First-principles data

AlV₂Nb (space group I4/mmm, #139) / RPA@r²SCAN / V₃Al–Nb₃Al mixing energy (P4/mmm endmembers as reference) 35.89 meV per atom